Compound & Symmetry & Case & Functional & Remark & Result \\
\hline
ordered In₀.₂₅Ga₀.₂₅Al₀.₅N & P3m1, no. 156 & C incorporated on the N sublattice (site 7 of 8), on 1 of 24 sublattice sites & DFT-r2SCAN & doubtful: the moment doesn't fit the electron count, so bands are partly filled on this k-mesh & cell spin magnetic moment 0.750 μ_B; maximum spin magnetic moment on a single atom 0.291 μ_B \\
K2NiF4-type Ca$_2$SiO$_4$ & - & Mn-for-Si substitution, 1 in 5 & DFT-PBEsol & - & cell spin magnetic moment 3 μ_B; maximum spin magnetic moment on a single atom 2.368 μ_B \\
orthorhombic Ga$_3$AlAs$_2$Sb$_2$ & Cmm2 & neutral Al antisite on the As site, 32-atom cell & DFT-HSE06 & doubtful & cell spin magnetic moment 0.250 μ_B; maximum spin magnetic moment on a single atom 0.033 μ_B \\
radium tin fluoride (RaSnF₆) & R3̄, rhombohedral & neutral F vacancy, 24-site supercell & EV93 & - & cell spin magnetic moment 1.002 μ_B; maximum spin magnetic moment on a single atom 0.410 μ_B \\
UB$_2$O$_6$ & - & Si-for-B substitution in a sheet, 1 in 6 & DFT-r2SCAN & doubtful: the cell isn't fully relaxed & cell spin magnetic moment 1 μ_B; maximum spin magnetic moment on a single atom 0.278 μ_B \\
Fe2CoGe & F-43m & Ti substituting for Ge, 1 in 8 & DFT-PBEsol & doubtful & cell spin magnetic moment 39.54 μ_B \\
BPSe4 & P222 & As substituting for Se (site 1 of 2), 1 in 32 & rVV10 & doubtful: the cell isn't fully relaxed & cell spin magnetic moment 0.000 μ_B; maximum spin magnetic moment on a single atom 0.000 μ_B \\
In4Al3P4As3 & P1 & neutral As vacancy (next to 3 Al and 1 In), 28-atom cell & vdW-DF2 & doubtful: the moment doesn't fit the electron count, so bands are partly filled on this k-mesh & cell spin magnetic moment 0.888 μ_B; maximum spin magnetic moment on a single atom 0.056 μ_B \\
hexagonal MgGdIn & P-62m & neutral In vacancy defect (next to 3 Gd and 6 Mg), 27-atom cell & DFT-r2SCAN & - & cell spin magnetic moment 65.88 μ_B; maximum spin magnetic moment on a single atom 6.922 μ_B \\
tetragonal CdSnZn$_2$Te$_4$ & I-4 & Sb-for-Cd substitution, 1 in 4 & PBE0 & doubtful & cell spin magnetic moment 1 μ_B; maximum spin magnetic moment on a single atom 0.411 μ_B \\
tetragonal Na3SbS4 & P-421c & neutral Sb vacancy, 32-atom cell & DFT (LDA) & - & cell spin magnetic moment 2.999 μ_B; maximum spin magnetic moment on a single atom 0.373 μ_B \\
AgH3NBr & P21/m & Pb substituting for Ag, 1 in 8 & DFT (LDA) & - & cell spin magnetic moment 0.999 μ_B; maximum spin magnetic moment on a single atom 0.417 μ_B \\
AuInTe$_2$ & - & neutral Te antisite on the In site in a sheet, 32-atom cell & r2SCAN+D3(BJ) & - & cell spin magnetic moment 1 μ_B; maximum spin magnetic moment on a single atom 0.353 μ_B \\
rhombohedral CaLaFe$_2$O$_6$ & R32 & neutral Fe vacancy defect, 40-atom cell & DFT-r2SCAN & - & cell spin magnetic moment 27.69 μ_B; maximum spin magnetic moment on a single atom 3.640 μ_B \\
ilmenite NiTiO3 & R-3 & Te substituting for Ti, 1 in 8 & TASK & not the ground state & cell spin magnetic moment 16 μ_B; maximum spin magnetic moment on a single atom 1.681 μ_B \\
MnB2SnO6 & R-3 & Ga substituting for B, 1 in 8 & OFR2 & - & cell spin magnetic moment 20 μ_B; maximum spin magnetic moment on a single atom 4.547 μ_B \\
rhombohedral Tl$_2$MnSnCl$_6$ & R-3 & In-for-Mn substitution, 1 in 4 & DD-r2SCANH & not the ground state & cell spin magnetic moment 16 μ_B; maximum spin magnetic moment on a single atom 4.577 μ_B \\
monoclinic ordered Cd$_{0.75}$Hg$_{0.25}$Se & Pm & neutral Hg vacancy defect, 32-atom cell & WC & doubtful: the moment doesn't fit the electron count, so bands are partly filled on this k-mesh & cell spin magnetic moment 1.199 μ_B; maximum spin magnetic moment on a single atom 0.090 μ_B \\
rhombohedral KInSbH & R3m & neutral Sb vacancy defect, 52-atom cell & DFT-HSE06 & doubtful & cell spin magnetic moment 1 μ_B \\
2H-WS2 & P63/mmc & Ag substituting for W, 1 in 8 & rMS-RPBEl & doubtful: the moment doesn't fit the electron count, so bands are partly filled on this k-mesh & cell spin magnetic moment 0.539 μ_B; maximum spin magnetic moment on a single atom 0.076 μ_B \\
MnTeMoO$_6$ & - & N-for-O substitution (3-fold site) in a sheet, 1 in 24 & DFT-r2SCAN & not the ground state & cell spin magnetic moment 19 μ_B; maximum spin magnetic moment on a single atom 4.331 μ_B \\
Mg3Hg2ZnTe6 & P3m1 & As substituting for Te (next to 4 Hg), 1 in 18 & PBE0 & doubtful: a missing or small moment may come from starting with too little spin, or none & cell spin magnetic moment 0.000 μ_B; maximum spin magnetic moment on a single atom 0.000 μ_B \\
tetragonal Ga$_6$AlN$_7$ & I-4m2 & C-for-N substitution (site 2 of 4), 7.14% C & AK13 & doubtful & cell spin magnetic moment 1.003 μ_B \\
RbCu2Br3 & Cmcm & Se substituting for Br (4-fold site), 1 in 12 & r2SCAN+D3(BJ) & - & cell spin magnetic moment 1 μ_B; maximum spin magnetic moment on a single atom 0.156 μ_B \\